First-principles data

| crystal | space group | case | theory | theoretical minimum direct band gap [eV] | expt. |
|---|---|---|---|---|---|
| monoclinic Sc$_{2}$GeSiO$_{7}$ | Cm, #8 | - | HSE06 hybrid DFT | 6.685 | - |
| tetragonal Ga$_{4}$AlAs$_{5}$ | I$\bar{4}$, #82 | - | HSE06@PBE | 1.538 | Al0.2Ga0.8As (alloy, F-43m): band gap = 1.7 eV (film, host layers of quantum well solar cell) |
| orthorhombic GaB$_{5}$N$_{4}$P$_{2}$ | Amm2, #38 | P = 0.5 GPa | PBE+D3(BJ) | 0.706 | - |
| rhombohedral Sc$_{2}$InGaO$_{6}$ | R3, #146 | +1.5% biaxial strain parallel to (0001) | GW (G0W0@PBE) | 4.302 | - |
| tetragonal W$_{3}$MoO$_{12}$ | P4, #75 | -3% biaxial strain parallel to (001) | PW91+U | 1.309 | - |
| orthorhombic TiSiO$_{4}$ | Cmmm, #65 | +1% biaxial strain parallel to (001) | HSE06 hybrid DFT | 2.666 | - |
| trigonal Al$_{3}$P$_{2}$As | P3m1, #156 | - | GLLB-SC | 3.526 | - |
| orthorhombic ZrGeO$_{4}$ | Cmmm, #65 | - | GGA-PBE | 1.323 | - |